PBEsol gives Cd3HgSSe3 in Amm2 a compression modulus of 54 GPa.
r2SCAN predicts that β-YPS (biaxially strained by -1% in the (001) plane) has a strain energy per atom of 1.767 meV/atom and an average in-plane normal stress (+ tensile, − compressive) of -2.184 GPa.
optPBE-vdW gives Li3Nb2VCo3Al3 in Imm2 a heat of formation of -0.33 eV per atom.
r²SCAN+D4 predicts that Al5AsP2Sb2 in R3m (remark: doubtful: it includes the strain energy of another functional's geometry) has a heat of formation of -0.43 eV per atom.
r²SCAN-L predicts that Hf2Pd in I4/mmm has a mean density of states in a window of roughly ±0.2 eV centred on EF of 0.659 states/eV per atom and an average band velocity magnitude at EF of 4.449 10⁵ m/s.
PET-OMAD-S (machine-learned potential) gives AlGa3Sb4 in Amm2 ([001] axis strained uniaxially by +2.4%) a strain energy per atom of 2.563 meV/atom and a uniaxial stress (tension positive) of 1.215 GPa.
HSE06 predicts that LiTiPtIn in F-43m has a theoretical minimum direct band gap of 1.937 eV and a hole effective mass mh* harmonically averaged over directions of 0.877 m0.
MACE-MPA-0 (machine-learned potential) predicts that AgCuGeTe4Zn in I-4 (biaxially strained by -0.75% in the (001) plane) (remark: without LO-TO splitting) has a highest optical phonon frequency at Γ of 193 cm⁻¹.